First-principles data

With HSE06 hybrid DFT, we obtain for K2Cu3Ge5O14 (P-1) a sizes of the largest moments within atomic spheres (Cu) of 0.75 μB and a sizes of the largest moments within atomic spheres (O) of 0.14 μB.

Calculations on triclinic Co3 Cr4 O24 P6 (P-1) with HSE06 hybrid DFT yield a sizes of the largest moments within atomic spheres (Co) of 2.63 μB and a sizes of the largest moments within atomic spheres (Cr) of 2.40 μB.

Calculations on rutile MoO2 (P42/mnm) with HSE06 hybrid DFT yield a sizes of the largest moments within atomic spheres (Mo) of 1.18 μB.

With HSE06 hybrid DFT, we obtain for monoclinic B2 Cu1 O6 Yb2 (C2/m) a sizes of the largest moments within atomic spheres (Yb) of 0.50 μB.